| formula | symmetry | system | theory | remark | highest zone-center phonon [cm-1] |
|---|---|---|---|---|---|
| Sc₂GaN₃ | I4/mmm | under an applied pressure of 9 GPa | PBEsol | without LO-TO splitting | 680 |
| NaKSe | P4/nmm | - | PET-OMat-S (machine-learned potential) | without LO-TO splitting | 198 |
| CrB-type VB | Cmcm | -2.4% strain along [010], no Poisson relaxation | HSE06 | without LO-TO splitting | 800 |
| ZrAlSe | P4/nmm | - | PBEsol | without LO-TO splitting | 387 |
| SrZn2InGa | I4mm | - | PBEsol | without LO-TO splitting | 184 |
| RhCu₇ | Fm-3m | - | HSE06 | without LO-TO splitting | 257 |
| CdHgSTe | Pmm2 | +0.8% biaxial strain in the (001) plane | r2SCAN | without LO-TO splitting | 257 |
| SrHfO3 | C2/m | - | r2SCAN+D3(BJ) | without LO-TO splitting | 666 |
| Pb₄HgZnTe₆ | P3m1 | - | PBEsol | without LO-TO splitting | 163 |
| HfZrSnS₆ | Cm | +2% equibiaxial strain in (001), other strain components zero | r2SCAN+D3(BJ) | without LO-TO splitting | 331 |
| ScHfAu2 | Fm-3m | - | PET-OMat-S (machine-learned potential) | without LO-TO splitting | 185 |
| Ca₃Zn₃BiP₂H₃ | R3 | - | r2SCAN | without LO-TO splitting | 1332 |
| Hf₃Ge₃N₈ | R-3m | (11-20) in-plane biaxial strain of +3% | PBEsol | without LO-TO splitting | 808 |
| Ta₂W₂Cu | I4/mmm | - | HISS | without LO-TO splitting | 222 |
| Mg4PtCu | I422 | - | PBEsol | without LO-TO splitting | 277 |
| Sc3Te | Cmcm | - | PET-OMAD-S (machine-learned potential) | without LO-TO splitting | 247 |